## hydrogen interstitial near the heterointerface of an amorphous Al₂O₃ film on amorphous InGa₃Zn₂O₈, on the a-InGa₃Zn₂O₈ side, 0.6 Å from interface 1, bonds: 1 O at charge +1, 1 Ga and 1 Zn at charge -1
TASK results
remark: one site in one model; shallow levels aren't counted
stable charge across the gap of amorphous InGa3Zn2O8: 1 e

## O vacancy with added H near the amorphous HfO₂/amorphous InGa₃Zn₂O₈ interface, d_int = 0.2 Å (in a-HfO₂, from interface #1)
hybrid DFT (HSE06) results
remark: one site in one model; shallow levels aren't counted; the passivant doesn't stay bonded at the defect; its depth differs with its charge
stable charge across the gap of amorphous InGa3Zn2O8: 3 e